Calculated properties

crystal	space group	case	method	result
ordered Mg0.125Zn0.875Se	F-43m	germanium substituting for selenium, ordered alloy, 16e, Zn×4 at 2.47 Å on average	r2SCAN	Q_Bader(Ge), q = +4 0.67 e; Q_Bader(Ge), q = 0 -0.33 e; Q_Bader(Ge), q = -2 -0.51 e
zincblende zinc monosulfide	F-43m	germanium substituting for zinc	r2SCAN	Q_Bader(Ge), q = +2 1.46 e; Q_Bader(Ge), q = +1 1.08 e; Q_Bader(Ge), q = 0 0.89 e